When intact adsorbed HF on hydroxylated monoclinic HfO2 (001) facet with 7.6 μ-OH groups per nm² (areal coverage of 0.95 per square nanometer) is calculated with r2SCAN on r2SCAN+rVV10 geometries (remark: at best metastable, as a reacted form is lower), the shift of the vacuum level by the adsorbate (relative to the adsorbate-free surface) is -0.05 eV. We ran DD-RSH-CAM on a Pd_Cd center in Mg3CdTe4 (P-43m) (atomically ordered alloy) (remark: spin-orbit coupling matters here, and is left out; less sure for a partly filled d or f shell) and found that its transition level above valence band (+1/0) is 0.48 eV, its transition level below conduction band (+1/0) is 2.87 eV, its transition level above valence band (0/-1) is 1.39 eV, its transition level below conduction band (0/-1) is 1.97 eV, its transition level above valence band (-1/-2) is 3.01 eV and its transition level below conduction band (-1/-2) is 0.35 eV. We ran transition-state theory with Eckart tunneling on ωB97M-V//ωB97X-D3(BJ) on the gas-phase protolysis Mo(CH2CHCH2)Cp(CO)2 + HN(CH3)2 → Mo(N(CH3)2)Cp(CO)2 + CH3CHCH2 (remark: this method missed its lab check on rates) and found that its log10 of the rate constant in cm³ molecule⁻¹ s⁻¹ (100 °C, high-pressure limit) is -30.8, its log10 of the rate constant in cm³ molecule⁻¹ s⁻¹ (200 °C, high-pressure limit) is -27.6, its log10 of the rate constant in cm³ molecule⁻¹ s⁻¹ (300 °C, high-pressure limit) is -25.4 and its log10 of the rate constant in cm³ molecule⁻¹ s⁻¹ (400 °C, high-pressure limit) is -23.8. When one impact of a neutral 25 eV Ar atom on adsorbate-free buckled-dimer Si(100)-p(2×2) surface (75° off-normal incidence, trajectory 1.56 Å from an outermost Si and 1.55 Å from Si 0.7 Å beneath the top, 0 K substrate, depths referenced to the uppermost host atom, positive downward, negative above it) is calculated with r2SCAN molecular dynamics (remark: one trajectory, not a mean), the kinetic energy of the slab (at 180.9 fs) is 1.83 eV and the kinetic energy of the slab (at 223.4 fs) is 2.06 eV. We ran r2SCAN on HSE06 geometries on Tc on Al's site in α-Al2O3 (R-3c) (charge +3, spin 1/2, about C1 symmetry) and found that its net spin on all the Al atoms is 0.03 electrons, its net spin on all the O atoms is 0.22 electrons and its net spin on all the Tc atoms is 0.76 electrons. When tetragonal ZrO2 (P42/nmc) with anion-sublattice substitution of 1.56% N and 1.56% H (Zr32O62NH supercell, zero stress) is calculated with r2SCAN+rVV10, the mean Born effective charge of Zr is 5.44 e, the mean Born effective charge of O is -2.74 e, the mean Born effective charge of H is -0.97 e and the mean Born effective charge of N is -3.41 e. When Sn on Ga's site next to Zn on Ga's site in InGaZnO4 (P2/m) (Ga and Zn ordered in rows, charge +1, spin 1/2, about C1 symmetry, nucleus: O with 1 Ga at 1.94 Å and 2 Zn at 2.06 to 2.11 Å, with the most spin) is calculated with HSE, the principal ¹⁷O hyperfine value (smallest in size) is 66.7 MHz, the principal ¹⁷O hyperfine value (middle in size) is 67.0 MHz, the principal ¹⁷O hyperfine value (largest in size) is -294 MHz and the core-polarization part of the isotropic ¹⁷O hyperfine coupling is 104 MHz. When Y on Zr's site next to Y on Zr's site in ZrSiO4 (I41/amd) (charge -1, spin 1/2, about Cs symmetry, nucleus: Si with 4 O at 1.58 to 1.68 Å, 1.68 Å from the atom with the most spin) is calculated with DD-PBE0 on HSE06 geometries (remark: the isotropic part lacks core polarization), the isotropic ²⁹Si hyperfine coupling a is 29.3 MHz and the axial ²⁹Si hyperfine coupling b (A∥ = a + 2b) is -1.11 MHz. We ran r2SCAN-D4/SMD//B3LYP-D4 on the aqueous cleavage of the Si-N bond of SiH(OH)2-NHSiH3 (a cluster model of silicon nitride) by H2PO4⁻ (3 further explicit waters, etchant at 1 mol/L, an alternative to the lowest path found, associative path) (remark: this method missed its lab check; rough, as a constrained structure stands in for a saddle; ωB97M-V's Si-N barriers are far below those from measured etch rates) and found that its Gibbs energy barrier at 25 °C (largest rise from the reactants or any minimum reached first) is 60.0 kJ/mol. We ran optB86b-vdW on r2SCAN geometries on iridium diffusing by the vacancy mechanism in PtAl2 (platinum dialuminide) (Fm-3m) (Al-site species + V_Al pair, chemical-potential range cut off by elemental precipitation or spontaneous vacancies, stability against other compounds not imposed) (remark: the same calculation in r2SCAN missed its lab check; diffusion in real samples may be far faster) and found that its activation energy of diffusion with equilibrium vacancies (Pt-rich) is 2.08 eV and its activation energy of diffusion with equilibrium vacancies (Al-rich) is 3.41 eV. When an In atom (bonded to 6 O; 3.08 Å from the defect) at interstitial H (charge +1; as a hydroxyl; nearest metals In at 2.6 Å, In at 2.8 Å, In at 2.9 Å, In at 2.9 Å and In at 3.1 Å) in In-Zn-O in the amorphous phase (In:Zn at. ratio 5:1) is calculated with HSE06 on r2SCAN geometries (remark: such values missed their lab check, which had only other elements; a learned potential made the glass), the quadrupole coupling C_Q of ¹¹⁵In is 209 MHz. When an O vacancy near the interface of Hf0.5Zr0.5O2/SiO2 on Si(001) (1.6 Å into the amorphous SiO2 from interface 2, the first interface of SiO2 with Hf0.5Zr0.5O2, at a site bonded to 2 Si) is calculated with HSE (remark: one site in one model; shallow levels aren't counted), the stable charge across the gap of Si is 0.00 e. We ran LAK on r2SCAN geometries on a Zn atom (bonded to 4 O; 2.78 Å from the defect) at an O vacancy (charge 0; the missing O was bonded to 2 Ga and 1 Zn; nearest metals Ga at 1.2 Å, Ga at 1.6 Å, Zn at 2.1 Å, Zn at 2.8 Å and Ga at 3.2 Å) in Ga-Zn-O in the amorphous phase (Ga:Zn at. ratio 1:1) (remark: such values missed their lab check; a learned potential made the glass; the sign means little, as η is near 1) and found that its quadrupole coupling C_Q of ⁶⁷Zn is 17.3 MHz. We ran HSE06 ΔSCF on an added Si atom (bonded to 3 N at 1.69 to 1.72 Å; 1.3 Å into the GaN from the interface at the Ga face (0001) of GaN) at a Ga dangling bond (backed by three N) with Si in place of the Ga (charge +2; 1.3 Å into the GaN from the interface at the Ga face (0001) of GaN) in a stack of GaN with SiO2 films on its polar faces (remark: atoms' shifts narrowly missed their lab check; one small model of the interface; the frozen core made Si's shifts 12% too large in test molecules; includes this model's interface dipole) and found that its core-level Si 2p binding-energy shift (relative to the mean line inside the amorphous SiO2 without the defect) is 0.93 eV. When O2 on the bare ZrN(100) surface (molecular adsorbate, areal density 0.73 nm⁻²) is calculated with r2SCAN+rVV10 (remark: this method missed its lab check; the program warned about an electronic state), the adsorption energy (negative if bound) is -4.10 eV. We ran r2SCAN+rVV10 on a free-standing (100) slab of nonpolar orthorhombic (Pbcn) Hf0.5Zr0.5O2 with 6 cation layers (1 O replaced (2 F for each) per 30 Å² surface cell per side, layer-by-layer Hf/Zr ordering, indices of the 4.9 × 5.7 × 5.2 Å bulk cell) (remark: not checked against measurements) and found that its mean bond length of O bound to 3 cations (at the surface) is 2.08 Å and its mean Bader charge of O bound to 3 cations (at the surface) is -1.31 e. When Zr_Si–K_i in low quartz (silica) (charge 0, spin 1/2, about C1 symmetry, nucleus: Si with 4 O at 1.58 to 1.63 Å, 3.23 Å from the atom with the most spin) is calculated with DD-PBE0 on HSE06 geometries (remark: this charge is never the stable one; the isotropic part lacks core polarization), the isotropic ²⁹Si hyperfine coupling a is -3.64 MHz and the axial ²⁹Si hyperfine coupling b (A∥ = a + 2b) is -0.56 MHz. When the reaction Al(N(CH3)2)(C2H5)2* → Al(N(CH3)2)(C2H5)* + C2H5* on Al-terminated D023-ZrAl3(110) is calculated with optB88-vdW//rev-vdW-DF2 (remark: this method puts whole depositions too far uphill), the reaction energy (each species adsorbed separately) is -0.20 eV. When an ordered monolayer of the phosphonic acid C6H7O3P (R-PO(OH)2 → RPO3H* + H*, R = phenyl, H* on a surface anion) on pristine GaN(10-10) (2-molecule cell, 4.06 molecules/nm²) is calculated with rev-vdW-DF2 (remark: not checked against measurements; protons moved, so the layer isn't quite the equation's product), the reaction energy per molecule (from the uncoated surface and the gas, negative if favourable) is -4.54 eV and the reaction energy per area (from the uncoated surface and the gas, negative if favourable) is -18.4 eV/nm². We ran TASK on a single Si vacancy in the near-interface region of HfO2 on (001)-oriented Si (0.3 Å into the Si from interface 2, the lower (001) face of Si against HfO2, at a site bonded to 2 O + 2 Si) (remark: one site in one model; one charge is only metastable; includes a wider rearrangement of the stack; the same calculation in HSE06 missed its lab check) and found that its transition level above valence band of Si (0/-1) is 1.13 eV. When a Ru_Al center in AlN (aluminum nitride) (charge -1, spin 1, about C3v symmetry, nucleus: N with 4 Al at 1.86 to 1.89 Å, 4.8 Å from the atom with the most spin, mean of 6 alike) is calculated with PBEsol on HSE06 geometries (remark: the ground state is unsure), the isotropic ¹⁴N hyperfine coupling a is 1.53 MHz, the axial ¹⁴N hyperfine coupling b (A∥ = a + 2b) is 0.25 MHz, the quadrupole coupling eQVzz/h of ¹⁴N is -0.38 MHz and the net spin on the atom (in its Voronoi cell) is 0.008 electrons. When a Re_Ge center in Ge4SeS3 (P-1) (ordered alloy, 2i site coordinated by 2 S and 1 Se, average bond length 2.48 Å, elemental reservoirs) is calculated with rev-vdW-DF2 with HSE06 band edges (remark: not checked against measurements), the formation energy with Fermi level in mid gap is 2.01 eV and the most stable charge with Fermi level in mid gap is -1 e. When Mn on B's site in Al7BN8 (Cm) (an ordered alloy, with the pure elements as reservoirs) is calculated with rev-vdW-DF2 with HSE06 band edges (remark: not checked against measurements), the formation energy with Fermi level in mid gap is 0.89 eV and the most stable charge with Fermi level in mid gap is -1 e. When Ge(OH)F2-OSiH3 + H2O (aqueous Ge–O cleavage, SiGe oxide cluster model) (pure water, 3 explicit water molecules added, associative alternative to the lowest pathway identified) is calculated with ωB97M-V/SMD//B3LYP-D4 (remark: this method missed its lab check; rough, as a constrained structure stands in for a saddle), the Gibbs energy barrier at 25 °C (largest rise from the reactants or any minimum reached first) is 30.7 kJ/mol. When an O atom (bonded to 4 Zn; 3.17 Å from the defect) at an O vacancy holding one H (charge -1; as H on metal; the missing O was bonded to 2 In and 2 Zn; nearest metals Zn at 1.8 Å, In at 1.9 Å, In at 1.9 Å, Zn at 2.5 Å and Zn at 3.1 Å) in non-crystalline In–Ga–Zn oxide with [In]:[Ga]:[Zn] = 5:1:6 is calculated with r²SCAN (remark: not checked against measurements; a learned potential made the glass; the structure isn't a minimum in HSE06; metals trap two of the electrons, and in HSE06 such forms are almost never as stable as charge +1; without the cell's charged background, about 0.2 eV higher per unit of positive charge; with the core hole its sign may differ), the initial-state O 1s binding-energy shift (relative to its element's mean in the defect-free film) is 0.09 eV and the initial-state O 1s binding-energy shift (relative to the same atom without the defect) is 0.10 eV. We ran PBEsol ΔSCF on r2SCAN+rVV10 geometries on an O atom (bonded to Mo; accepting an H bond from O; one of 2 alike) of intact adsorbed MoO2Cl2 on Ge(100)-(2×1), with one OH and one H on each dimer, and every OH on the same side of the row (coverage 0.78 per nm²) (remark: its lab check passed, but had no case like this; less sure, as electrons probably drifted into a level that the hole pulls down) and found that its core-level O 1s binding energy (from the vacuum level of the adsorbate-free surface, calibrated to one measured line) is 535.83 eV. We ran LAK on r2SCAN geometries on InSb (F-43m) with Zn on 1.56% of the In sites (2.3×10²⁰ cm⁻³) (periodic array of neutral dopants, at the undoped r2SCAN+rVV10 lattice, no spin-orbit coupling) (remark: not checked against measurements) and found that its Fermi level below the valence band edge is 0.124 eV and its Fermi level below the conduction band edge is 0.467 eV. When the reaction Al(N(CH3)2)(hfac)* → Al(N(CH3)2)* + hfac* on Al/Cu-terminated η2-CuAl(001) (axes b < c < a) (hfac: hexafluoroacetylacetonate) is calculated with harmonic transition-state theory on rev-vdW-DF2 (remark: this method missed its lab check on barriers; the barrier may be too low, as DFT didn't follow the whole path), the log10 of the forward rate constant in s⁻¹ (200 °C) is -2.0, the log10 of the forward rate constant in s⁻¹ (300 °C) is 0.8, the log10 of the forward rate constant in s⁻¹ (400 °C) is 2.7 and the log10 of the backward rate constant in s⁻¹ (300 °C, per site at unit coverages) is 7.0. We ran r²SCAN on an O atom (bonded to 3 Ga; 3.16 Å from the defect) at an O vacancy (charge 0; the missing O was bonded to 3 Ga; nearest metals Ga at 1.4 Å, Ga at 1.8 Å, Ga at 2.2 Å, Ga at 3.4 Å and Ga at 3.4 Å) in In-Ga-O in the amorphous phase (In:Ga at. ratio 1:5) (remark: such values missed their lab check; a learned potential made the glass) and found that its quadrupole coupling C_Q of ¹⁷O is 4.03 MHz and its field-gradient asymmetry η is 0.77. When the reaction H2O → OH* + H* (dissociative adsorption) on bare Ni(111) (0.83 nm² cell) is calculated with transition-state theory on r2SCAN+rVV10 (remark: this method missed its lab check on barriers), the log10 of the rate constant of crossing the barrier in s⁻¹ (from the adsorbed state, 300 °C) is 5.5 and the log10 of the rate constant of crossing the barrier in s⁻¹ (from the adsorbed state, 400 °C) is 6.5. We ran ωB97M-V//ωB97X-D3(BJ) on the gas-phase abstraction Ti(CH3)2Cp2 + CH3 → Ti(CH2)(CH3)Cp2 + CH4 (remark: this method missed its lab check on activation energies) and found that its activation enthalpy at 298 K (from separated reactants, doublet path) is 41.3 kJ/mol. We ran LDA on r2SCAN+rVV10 geometries on an isolated slab with 6 metal-atom layers built from bulk P21/c ZrO2 in the (-111) orientation (no adsorbates, 1 Sn_Zr per 44 Å² supercell, dopants in the mid-film layers) (remark: not checked against measurements) and found that its solution energy (taking up rutile SnO2 and giving off monoclinic ZrO2) is 0.494 eV per Sn and its magnitude of the change on doping in the vacuum-level step is 0.00 eV.